[DFT-r2SCAN] AlPb2NbO6 (I4mm), Amm2 order with 100% unlike pairs (remark: doubtful): hole mass (harmonic mean over directions) = 0.454 m_e
[DFT-PBE] NaLaZr2O6 (No. 8): hole mass (harmonic mean over directions) = 1.512 m_e
[DFT-PBEsol] thallium chloride (No. 63): hole mass (harmonic mean over directions) = 0.449 m_e; vs lab value: TlCl (CsCl structure, Pm-3m): hole mass = 0.98 m_e (along perpendicular, polaron mass, X point)
[DFT-PBEsol] MgZn2Se3 (No. 44), [001] axis strained uniaxially by +4.5%: hole mass (harmonic mean over directions) = 0.293 m_e, energy relative to the unstrained cell = 6.157 meV/atom, uniaxial stress, positive in tension = 2.011 GPa
[GLLB-SC] Mg2HfSnO6 (No. 225), 4.5 GPa (remark: doubtful): hole mass (harmonic mean over directions) = 2.184 m_e
[DFT (LDA)] Mg2SiGeO6 (No. 8), shear strain of +3.38% between the [010] and [100] directions (remark: doubtful): hole mass (harmonic mean over directions) = 4.828 m_e
[DFT-r2SCAN] silicon carbide (No. 156), [0001] axis strained uniaxially by +2%: hole mass (harmonic mean over directions) = 0.565 m_e; vs lab value: unstrained SiC (phase not stated): hole mass = 1 m_e (mean value)
[DFT-r2SCAN] Zn8S5Se3 (No. 156), (0001) plane strained biaxially by +1%: hole mass (harmonic mean over directions) = 0.460 m_e, energy relative to the unstrained cell = 1.781 meV/atom, mean in-plane stress, positive in tension = 1.432 GPa
[DFT-PBE] Li2AgAlN2 (No. 31), 12 GPa (remark: doubtful: the gap is so narrow that the bands may be inverted): hole mass (harmonic mean over directions) = 1.510 m_e
[DFT-PBE] Mg3CdZn2Te6 (No. 156): hole mass (harmonic mean over directions) = 0.345 m_e
[WC] In3AlP4 (P-43m), +2.4% biaxial strain in the (001) plane, other dimensions held: hole mass (harmonic mean over directions) = 0.176 m_e, energy relative to the unstrained cell = 12.17 meV/atom, mean in-plane stress, positive in tension = 3.472 GPa
[GFN1-xTB (tight binding)] InB5N6 (No. 189), 6 GPa (remark: doubtful): hole mass (harmonic mean over directions) = 1.162 m_e
[DFT-PBE] Ba2BiSbO6 (No. 225), [111] axis strained uniaxially by -2%: hole mass (harmonic mean over directions) = 0.690 m_e, energy relative to the unstrained cell = 2.794 meV/atom, uniaxial stress, positive in tension = -2.697 GPa
[r²SCAN+D3(BJ)] B2NP (No. 38), 3 GPa (remark: doubtful): hole mass (harmonic mean over directions) = 0.447 m_e
[DFT-PBEsol] Rb4ZnPAs (No. 160): hole mass (harmonic mean over directions) = 1.733 m_e
[DFT-PBE] rock-salt rubidium bromide, (110) plane strained biaxially by +3%: hole mass (harmonic mean over directions) = 1.632 m_e, energy relative to the unstrained cell = 4.685 meV/atom, mean in-plane stress, positive in tension = 0.579 GPa